Within r2SCAN, BaMg2InSn (P4/nmm) is found to have an imaginary dielectric function ε_2 (interband only) at 3 eV of 18 and an imaginary dielectric function ε_2 (interband only) at 5 eV of 4.0. Within r2SCAN, HoPt₃ (Pm3̄m, #221) is found to have a V_zz(Ho) of 0.00 ×10²¹ V/m². Within r²SCAN+rVV10, Rb₂HgAuI₆ (C2/m, #12) is found to have an average Bader volume per Rb atom of 30.3 Å³, an average Bader volume per Hg atom of 26.4 Å³, an average Bader volume per Au atom of 23.9 Å³ and an average Bader volume per I atom of 48.2 Å³. post-aragonite SrCO3 (Pmmn) was studied in r2SCAN, where its n-type DOS effective mass equals 9.5 m_e, its effective density of states in the conduction band at room temperature equals 7.3e+20 cm^-3, its spacing of the two lowest CBs equals 0.00 eV, its effective hole mass equals 1.8 m_e, its m_dh* equals 2.7 m_e and its valence-band effective DOS at room temperature equals 1.1e+20 cm^-3.